Simulation summary

Q: What does ωB97X-D3(BJ) give for the gas-phase silylation TS for SiBr₄ + Si₂H₆ → SiH₃SiBr₃ + SiH₃Br (singlet reaction channel)?
A: The Si···Br separation in the nascent bond is 2.65 Å and the Mayer bond order (MBO) of the Si–Br bond being formed is 0.46.

Q: What does LAK on r2SCAN geometries give for rhombohedral InGaZnO₄ (R3m) with Hf substituting for 25% of the Ga (3.1×10²¹ dopants per cm³) (crystalline, separate Ga and Zn layers, periodic dopants (q = 0), undoped r2SCAN cell, w/o SOC) (remark: not checked against measurements)?
A: The Fermi energy measured from the bottom of the conduction band in the dopant-free host with as many added electrons and a uniform neutralizing background is 1.961 eV.

Q: What does RPBE//rev-vdW-DF2 give for Al(CH₃)₃(ads) → Al(CH₃)₂(ads) + CH₃(ads) on θ-CuAl₂(001) (Al termination, acetylacetonate precoverage 2.2 nm⁻²) (1.83 nm² cell, acac: acetylacetonate) (remark: the layer has a lower arrangement that the search missed; the layer rearranges into a higher form than its reference, and a lower one may exist; the barrier may be too low, as DFT didn't follow the whole path; getting through the layer probably has a higher barrier; the reactant is unbound in this method, so this means little)?
A: The forward activation barrier from the adsorbed reactant is 1.52 eV.

Task: estimate the HSE06-D3(BJ)//r2SCAN+rVV10 result for the reaction OH* + phenol → OPh* + H2O on amorphous SiO₂ surface with an OH density of 4.1 nm⁻² (1.45 nm² periodic slab model) (remark: not checked against measurements; one patch of a glass that a learned potential made; the slab has a lower form).
Answer: reaction energy from the separated reactants to the adsorbed products -0.76 eV, ΔEr for non-interacting reactants going to non-interacting products -0.21 eV and desorption energy of the gaseous by-product 0.55 eV

Task: estimate the r2SCAN meta-GGA result for an O atom (bonded to 3 In at 2.11 to 2.13 Å) in low-density a-InGaZnO₄ model with ρ = 5.53 g·cm⁻³ (pristine structure from quench run 7) (remark: such values missed their lab check; a learned potential made the glass).
Answer: ¹⁷O quadrupolar coupling constant C_Q 5.34 MHz and asymmetry ηQ of the quadrupole coupling tensor 0.39

Q: What does PBE0-D3(BJ)//ωB97X-D3(BJ) give for the gas-phase ion-pair formation e⁻ + SiMe3(dmae) → SiMe3⁻ + dmae⁺ (rearranged) + e⁻ (dmae: 2-dimethylaminoethoxo) (remark: not checked against measurements)?
A: The Eth (thermochemical, 0 K) is 9.00 eV.

Q: What does PBEsol on r2SCAN+rVV10 geometries give for a polar Pca2_1 Hf₀.₅Zr₀.₅O₂(001) slab between the (110) faces of two tungsten electrodes shorted together (8 cation planes thick, ordered alloy, bcc W strained to fit the film, abrupt single-domain model, polarization counted from cubic fluorite, with 1 O removed for each outermost cation at its top interface, polarized away from the top interface) (remark: not checked against measurements)?
A: The out-of-plane E-field in the film (negative if depolarizing) is 2.1 MV/cm.

Q: What does r2SCAN meta-GGA give for Siᵢ migration in monoclinic zirconia in P2₁/c (path: the lowest for long-range travel within one plane, charge +4) (remark: not checked against measurements)?
A: The migration barrier Em is 2.24 eV, the ΔVm (> 0 if the migration barrier rises under compression) is -7.7 Å^3, the ∂Em/∂ε_biax in the (001) plane, tensile strain positive is -77 meV/% and the strain coefficient of the migration energy under uniaxial tension along [100] is 158 meV/%.

Task: estimate the HSE06 on r2SCAN geometries result for an O atom (neighbours Ga at 2.05 Å (which has 5 O), In at 2.14 Å (5 O), In at 2.16 Å (6 O), In at 2.25 Å (4 O); 5.12 Å from the defect) at an O vacancy holding one H (charge 0; as H on metal; the missing O was bonded to 1 In and 2 Ga; nearest metals In at 2.0 Å, Zn at 2.2 Å, In at 3.1 Å, Ga at 3.2 Å and Ga at 3.2 Å) in a-InGaZnO (In:Ga:Zn = 2:3:1) (remark: a learned potential made the glass; this form is never the stable one in HSE06).
Answer: s-projected atomic spin population (PAW sphere) 0.008 electrons and p-orbital spin population in the atom's PAW sphere 0.061 electrons

Q: What does ωB97M-V//ωB97X-D3(BJ) give for the gas-phase dissociative ionization e⁻ + AlCpH2 → AlH2 + Cp⁺ + 2 e⁻ (remark: not checked against measurements)?
A: The Eth (thermochemical, 0 K) is 11.82 eV.

Task: estimate the r2SCAN+rVV10 result for polar o-ZrO₂ co-doped on the cation sublattice with Y (12.5%) and Ta (12.5%) (0 GPa, one Zr₂₄Y₄Ta₄O₆₄ quasirandom supercell, spatially uniform +P to −P switching, tetragonal pathway) (remark: this method missed its lab check; real films switch at far lower fields).
Answer: intrinsic coercive field from the maximum slope of the switching path, forward 8.0 MV/cm and intrinsic coercive field from max. dE/dP along the path, backward switching 9.0 MV/cm

Q: What does HSE06 on r2SCAN geometries give for a Zn atom (bonded to 4 O; 3.81 Å from the defect) at an O vacancy holding one H (charge +1; as H on metal; the missing O was bonded to 1 In, 1 Ga and 1 Zn; nearest metals Ga at 1.8 Å, Zn at 1.9 Å, In at 2.2 Å, In at 3.5 Å and Ga at 3.5 Å) in a-InGaZnO (In:Ga:Zn = 2:1:2) (remark: such values missed their lab check; a learned potential made the glass; the sign means little, as η is near 1)?
A: The ⁶⁷Zn quadrupole coupling constant (C_Q) is 13.3 MHz.